{"compound": "O vacancy with 2 N in place of 2 O beside it near the interface of Al2O3 on Al0.25Ga0.75N(0001)", "system": "Al₀.₂₅Ga₀.₇₅N(0001)/a-Al₂O₃, Ga face, interface 1, distance 0.8 Å into a-Al₂O₃", "method": "HSE06", "remark": "one site in one model", "total spin magnetic moment (q = +1) [Bohr magnetons]": 1, "Hirshfeld spin population of the most spin-polarized atom, N, charge state +1 [Bohr magnetons]": 0.78}
{"compound": "O vacancy near the (11̄00)-oriented 4H-SiC/SiO₂ interface", "system": "site in the amorphous SiO₂ film, 4.4 Å off interface 1, CN = 2 (Si)", "method": "HSE06", "remark": "one site in one model", "total spin magnetic moment (q = +2) [Bohr magnetons]": 0.00, "minimum Si–Si distance across the vacancy (q = +2) [Å]": 4.60}
{"compound": "C on Si's site with added H near the interface of Si4O5N2 on Si(001)", "system": "3.5 Å into the Si from interface 1", "method": "HSE06", "remark": "one site in one model", "total spin magnetic moment (q = 0) [Bohr magnetons]": 1, "Hirshfeld spin population of the most spin-polarized atom, Si, charge state 0 [Bohr magnetons]": 0.47}
{"compound": "near-interfacial V_O defect containing 2 added F atoms, m-HfO₂(001) on a-SiO₂", "system": "defect depth 1.5 Å from interface 1, host m-HfO₂", "method": "HSE06", "remark": "one site in one model", "total spin magnetic moment (q = 0) [Bohr magnetons]": 0.00}
{"compound": "O vacancy with added 2 H near the interface of HfO2/SiO2 on Si(001) (model 2)", "system": "in the silicon, 0.0 Å away from interface 1 with SiO₂, top (001) face", "method": "HSE06", "remark": "one site in one model", "total spin magnetic moment (q = 0) [Bohr magnetons]": 0.00}
{"compound": "gallium on the silicon site near the interface of a-SiO₂ on a-InGaZnO₄", "system": "site in the amorphous SiO₂ film, 1.8 Å off interface 2, CN = 4 (O)", "method": "HSE06", "remark": "one site in one model", "total spin magnetic moment (q = -1) [Bohr magnetons]": 0.00, "d(Ga–O), shortest bond of the Ga atom, q = -1 [Å]": 1.765, "net atomic charge on the Ga atom from IAO population analysis, charge state -1 [e]": 1.20}
{"compound": "N on O's site near the interface of SiO2 on Si(001)", "system": "site in the amorphous SiO₂ film, 1.3 Å off interface 2, CN = 2 (Si)", "method": "HSE06", "remark": "one site in one model", "total spin magnetic moment (q = +1) [Bohr magnetons]": 0.00, "d(N–Si), shortest bond of the N atom, q = +1 [Å]": 1.669, "net atomic charge on the N atom from IAO population analysis, charge state +1 [e]": -1.03}
{"compound": "near-interface C_O plus H in an a-HfO₂/a-InGa₃Zn₂O₈ stack", "system": "a-InGa₃Zn₂O₈ side of interface 2, d = 6.8 Å", "method": "HSE06", "remark": "one site in one model; the passivant doesn't stay bonded at the defect", "total spin magnetic moment (q = +7) [Bohr magnetons]": 0.00}
{"compound": "vacancy on the Ga site near the interface of HfO₂ and GaN (0001)", "system": "interface 1: Ga-polar GaN(0001) against HfO₂, site 0.9 Å into GaN with 3 N and 1 O neighbours", "method": "HSE06", "remark": "one site in one model; the defect moves or rebonds away from this site", "total spin magnetic moment (q = +1) [Bohr magnetons]": 2, "minimum N–N distance across the vacancy (q = +1) [Å]": 1.32, "Hirshfeld spin population of the most spin-polarized atom, N, charge state +1 [Bohr magnetons]": 1.32}
{"compound": "H interstitial near the interface between HfO₂/SiO₂ and Si₀.₇₅Ge₀.₂₅(001) strained to Si", "system": "1.4 Å into the amorphous SiO2 from interface 4, the lower (001) face of Si0.75Ge0.25 against SiO2, bonded to 1 Si at charge +1, bonded to 1 Si at charge -1", "method": "HSE06", "remark": "one site in one model; its rebonding leaves an atom further out short of a bond", "total spin magnetic moment (q = -1) [Bohr magnetons]": 0.00, "d(H–Si), shortest bond of the H atom, q = -1 [Å]": 1.497, "net atomic charge on the H atom from IAO population analysis, charge state -1 [e]": -0.17}
{"compound": "one F atom on free-standing graphene with one N_4V_2 centre (a divacancy whose 4 rim atoms are N)", "system": "at the maximum of the minimum-energy path through the sheet", "method": "RPBE-D3(0) on r²SCAN+rVV10 geometries", "total spin magnetic moment [Bohr magnetons]": 0.91}
{"compound": "Ga vacancy point defect near the junction of GaN(0001) and Al₀.₅Ga₀.₅N lattice-coherent with it in the plane", "system": "1.6 Å deep on the Al₀.₅Ga₀.₅N side of interface 1 with Ga-polar (0001) GaN, 4 N neighbours", "method": "HSE06", "remark": "one site in one model; a broken-symmetry spin state", "total spin magnetic moment (q = +1) [Bohr magnetons]": 0.00, "minimum N–N distance across the vacancy (q = +1) [Å]": 3.54, "Hirshfeld spin population of the most spin-polarized atom, N, charge state +1 [Bohr magnetons]": -0.75}
{"compound": "near-interface V_Ga for SiO₂ on polar-face GaN", "system": "interface 1: Ga-polar GaN(0001) against SiO₂, site 0.6 Å into GaN with 3 N and 1 O neighbours", "method": "HSE06", "remark": "one site in one model", "total spin magnetic moment (q = -2) [Bohr magnetons]": 1, "shortest O–N separation across the vacancy, charge state -2 [Å]": 2.76, "Hirshfeld spin population of the most spin-polarized atom, N, charge state -2 [Bohr magnetons]": 0.76}
{"compound": "O vacancy with added F near the interface of SiO₂ on Si₀.₅Ge₀.₅(001) strained to Si", "system": "depth in Si₀.₅Ge₀.₅ = 0.3 Å, relative to interface 1", "method": "HSE06", "remark": "one site in one model", "total spin magnetic moment (q = 0) [Bohr magnetons]": 1, "d(F–Si), shortest bond of the F atom, q = 0 [Å]": 1.607, "net atomic charge on the F atom from IAO population analysis, charge state 0 [e]": -0.53, "Hirshfeld spin population of the most spin-polarized atom, Si, charge state 0 [Bohr magnetons]": 0.48}
{"compound": "isolated Y atom dissolved in a-SiOₓ of composition x = 1.5", "system": "q = +2, average of the lowest-energy sites of the cells", "method": "r2SCAN", "remark": "the glass is a bond-switching model; charge or spin leaves the guest in some cells", "total magnetic moment [Bohr magnetons]": 1}
{"compound": "nitrogen vacancy with an added oxygen atom near the interface of Si₃N₄ deposited on the polar faces of Al₀.₂₅Ga₀.₇₅N", "system": "Al₀.₂₅Ga₀.₇₅N(0001̄)/a-Si₃N₄, N face, interface 2, distance 1.4 Å into a-Si₃N₄", "method": "HSE06", "remark": "one site in one model", "total spin magnetic moment (q = +1) [Bohr magnetons]": 0.00, "d(O–Si), shortest bond of the O atom, q = +1 [Å]": 1.618, "net atomic charge on the O atom from IAO population analysis, charge state +1 [e]": -0.88}
{"compound": "As vacancy near the interface of In₀.₅Al₀.₅As strained in-plane to the In₀.₅Ga₀.₅As(001) lattice", "system": "at a depth of 3.7 Å in the In₀.₅Ga₀.₅As from interface 1, with 2 Ga + 2 In as nearest neighbors", "method": "HSE06", "remark": "one site in one model", "total spin magnetic moment (q = -2) [Bohr magnetons]": 1, "shortest Ga–In separation across the vacancy, charge state -2 [Å]": 2.74, "Hirshfeld spin population of the most spin-polarized atom, Ga, charge state -2 [Bohr magnetons]": 0.17}
{"compound": "O vacancy near the amorphous SiO₂/β-Ga₂O₃(2̄01) interface", "system": "3.0 Å into β-Ga₂O₃ from interface 2, site bonded to 4 Ga", "method": "HSE06", "remark": "one site in one model", "total spin magnetic moment (q = -1) [Bohr magnetons]": 1, "minimum Ga–Ga distance across the vacancy (q = -1) [Å]": 2.56, "Hirshfeld spin population of the most spin-polarized atom, Ga, charge state -1 [Bohr magnetons]": 0.55}
{"compound": "an O vacancy with 2 La in place of 2 Hf beside it near the interface of amorphous HfO2 on monolayer WS2", "system": "1.1 Å into the amorphous HfO2 from interface 1", "method": "HSE06+D3(BJ)", "remark": "one site in one model", "total spin magnetic moment (q = +1) [Bohr magnetons]": 1, "Hirshfeld spin population of the most spin-polarized atom, O, charge state +1 [Bohr magnetons]": 0.46}
{"compound": "V_Si near the HfO₂/Si(001) interface", "system": "0.3 Å into the Si from interface 2, the lower (001) face of Si against HfO2, at a site bonded to 2 O + 2 Si", "method": "HSE06", "remark": "one site in one model", "total spin magnetic moment (q = -3) [Bohr magnetons]": 1, "minimum O–O distance across the vacancy (q = -3) [Å]": 2.67, "Hirshfeld spin population of the most spin-polarized atom, Si, charge state -3 [Bohr magnetons]": 0.22}
{"compound": "V_O + H near the interface of a-HfO₂ on a-InGaZnO₄", "system": "a-InGaZnO₄ side of interface 2, d = 2.0 Å", "method": "HSE06", "remark": "one site in one model; the passivant doesn't stay bonded at the defect; its depth differs with its charge", "total spin magnetic moment (q = +1) [Bohr magnetons]": 0.00, "d(H–O), shortest bond of the H atom, q = +1 [Å]": 0.993, "net atomic charge on the H atom from IAO population analysis, charge state +1 [e]": 0.37}
{"compound": "interstitial H at the interface between SiO₂ and Si₀.₇₅Ge₀.₂₅(110) strained to the Si lattice", "system": "2.2 Å deep in Si₀.₇₅Ge₀.₂₅ from interface 1, bonded to 2 Si in the +1 charge state and to 1 Si in the -1 state", "method": "HSE06", "remark": "one site in one model", "total spin magnetic moment (q = -1) [Bohr magnetons]": 0.00, "d(H–Si), shortest bond of the H atom, q = -1 [Å]": 1.500, "net atomic charge on the H atom from IAO population analysis, charge state -1 [e]": -0.10}
{"compound": "single P atom on free-standing 1L h-BN with a single B vacancy rimmed by 3 substitutional O atoms", "system": "at the maximum of the minimum-energy path through the sheet", "method": "rev-vdW-DF2 on r²SCAN+rVV10 geometries", "remark": "bonds of the sheet break open", "total spin magnetic moment [Bohr magnetons]": 1}
{"compound": "Mg-for-Ga substitution at a Ga dangling bond with three N back-bonds near the interface of Si₃N₄ on polar GaN surfaces", "system": "interface 1 (Si₃N₄ on Ga-polar GaN(0001)), 0.6 Å into the GaN", "method": "HSE06", "remark": "one site in one model", "total spin magnetic moment (q = -1) [Bohr magnetons]": 1, "d(Mg–N), shortest bond of the Mg atom, q = -1 [Å]": 2.037, "net atomic charge on the Mg atom from IAO population analysis, charge state -1 [e]": 1.57, "Hirshfeld spin population of the most spin-polarized atom, Si, charge state -1 [Bohr magnetons]": 0.38}
{"compound": "oxygen vacancy with N added, close to the interface between Al₂O₃ and As-terminated In₀.₅Ga₀.₅As(001)", "system": "a-Al₂O₃ region, 1.0 Å from interface 1 (top face of As-terminated In₀.₅Ga₀.₅As(001) facing Al₂O₃)", "method": "HSE06", "remark": "one site in one model", "total spin magnetic moment (q = 0) [Bohr magnetons]": 1, "d(N–Al), shortest bond of the N atom, q = 0 [Å]": 1.802, "net atomic charge on the N atom from IAO population analysis, charge state 0 [e]": -1.10, "Hirshfeld spin population of the most spin-polarized atom, As, charge state 0 [Bohr magnetons]": 0.37}
{"compound": "V_O + H near the interface of a-La₂O₃ on a-HfO₂", "system": "a-HfO₂ side of interface 1, d = 0.5 Å", "method": "HSE06", "remark": "one site in one model; the passivant doesn't stay bonded at the defect", "total spin magnetic moment (q = +2) [Bohr magnetons]": 1, "d(H–O), shortest bond of the H atom, q = +2 [Å]": 0.992, "net atomic charge on the H atom from IAO population analysis, charge state +2 [e]": 0.32, "Hirshfeld spin population of the most spin-polarized atom, Hf, charge state +2 [Bohr magnetons]": 0.41}
{"compound": "Ge-site B complexed with H in the vicinity of the Ge(001)–GeO₂ interface", "system": "depth in Ge = 3.6 Å, relative to interface 1", "method": "HSE06", "remark": "one site in one model", "total spin magnetic moment (q = 0) [Bohr magnetons]": 0.00}
{"compound": "a Ga vacancy with added H near the interface of pseudomorphic Al0.25Ga0.75N on GaN(0001)", "system": "4.2 Å into the Al0.25Ga0.75N from interface 1, the Ga face, (0001), of GaN against Al0.25Ga0.75N", "method": "HSE06", "remark": "one site in one model; a broken-symmetry spin state", "total spin magnetic moment (q = +1) [Bohr magnetons]": 1, "d(H–N), shortest bond of the H atom, q = +1 [Å]": 1.020, "net atomic charge on the H atom from IAO population analysis, charge state +1 [e]": 0.29, "Hirshfeld spin population of the most spin-polarized atom, N, charge state +1 [Bohr magnetons]": 0.75}
{"compound": "interstitial oxygen near the interface between amorphous Al₂O₃ and the underlying amorphous In₃GaZn₂O₈", "system": "in a-In₃GaZn₂O₈, 2.6 Å from interface 2, nearest neighbours 1 O + 1 Zn (q = +1) and 1 Ga + 1 In + 1 Zn (q = -2)", "method": "HSE06", "remark": "one site in one model", "total spin magnetic moment (q = 0) [Bohr magnetons]": 0.00, "nearest-neighbour distance of the O atom (O–O), q = 0 [Å]": 1.440, "net atomic charge on the O atom from IAO population analysis, charge state 0 [e]": -0.53}
{"compound": "Sn on Zn's site near the interface of amorphous Al2O3 on amorphous InGaZn4O7", "system": "0.3 Å into the amorphous Al2O3 from interface 2, at a site bonded to 3 O", "method": "HSE06", "remark": "one site in one model", "total spin magnetic moment (q = +2) [Bohr magnetons]": 0.00, "d(Sn–O), shortest bond of the Sn atom, q = +2 [Å]": 2.015, "net atomic charge on the Sn atom from IAO population analysis, charge state +2 [e]": 1.80}
{"compound": "tungsten on the gallium site near the interface of a-Al₂O₃ on a-InGa₃Zn₂O₈", "system": "site in the amorphous InGa₃Zn₂O₈ film, 0.6 Å off interface 1, CN = 4 (O)", "method": "HSE06", "remark": "one site in one model", "total spin magnetic moment (q = +2) [Bohr magnetons]": 1, "d(W–O), shortest bond of the W atom, q = +2 [Å]": 1.737, "net atomic charge on the W atom from IAO population analysis, charge state +2 [e]": 1.71, "Hirshfeld spin population of the most spin-polarized atom, W, charge state +2 [Bohr magnetons]": 0.75}
{"compound": "interstitial In near the interface of amorphous HfO2 on amorphous In3GaZn2O8", "system": "2.3 Å into the amorphous In3GaZn2O8 from interface 1, bonded to 5 O at charge +3, bonded to 1 In + 4 O at charge +1", "method": "HSE06", "remark": "one site in one model", "total spin magnetic moment (q = +1) [Bohr magnetons]": 0.00, "d(In–O), shortest bond of the In atom, q = +1 [Å]": 2.079, "net atomic charge on the In atom from IAO population analysis, charge state +1 [e]": 0.78}